Calculated properties

crystal & space group & case & method & remark & defect formation enthalpy ΔH$_f$ [eV] \\
\hline
In$_3$As$_2$Sb & P3m1, #156 & neutral point defect $\mathrm{In_{Sb}}$, 24-atom cell, chemical potentials of the pure elements & DFT (PBEsol) & doubtful & 0.97 \\
FePCl & Pmn21 & neutral Cl vacancy, 24-atom cell, from the pure elements & DFT (PBE) & - & 2.11 \\
L10 PdPt & - & neutral point defect $\mathrm{V_{Pd}}$, 32-atom supercell, Pt-rich conditions & DFT (PBEsol) & - & 1.14 \\
halite (common salt) & - & neutral point defect $\mathrm{V_{Na}}$, 32-atom supercell, Cl-rich conditions & vdW-DF & doubtful: it includes the strain energy of another functional's geometry & 0.69 \\